Computed values

MgZr3O (Pm-3m), B substituting for O, 1 in 8 | HSE06 (remark: doubtful: it includes the strain energy of another functional's geometry) | energy of substitution: 3.60 eV
hexagonal Nb4ZnAlC2 (P-6m2), Zr-for-Nb substitution (Zr_Nb) (site 1 of 2), 1 out of 16 | SevenNet-0 (machine-learned potential) | energy of substitution: -0.27 eV